Simulation summary

## diffusion of the pair of substitutional Cl and a vacancy on N sites along the Σ3 (111)[1-10] symmetric tilt grain boundary in rock-salt TiN
DFT (r2SCAN) results
remark: not checked against measurements
migration barrier (along [1-10]): 3.28 eV
migration barrier (along [11-2]): 3.28 eV
migration barrier in the easiest direction minus the bulk's: -0.44 eV
migration barrier in the easiest direction minus the bulk's, plus the segregation energy: -1.07 eV

## monoclinic ZrO2 (P21/c), Ga on Zr's site next to La on Zr's site, charge -2, atom: O with 3 Zr at 2.03 to 2.13 Å, 2.9 Å from the defect
r2SCAN ΔSCF results
remark: such values missed their lab check
core-level O 1s binding-energy shift (relative to the same site in the perfect crystal): -1.06 eV
core-level O 1s binding-energy shift (relative to the mean over O's sites in the perfect crystal): -0.84 eV
initial-state part of the O 1s shift (relative to the same site in the perfect crystal): -1.07 eV
final-state (screening) part of the O 1s shift (relative to the same site in the perfect crystal): 0.01 eV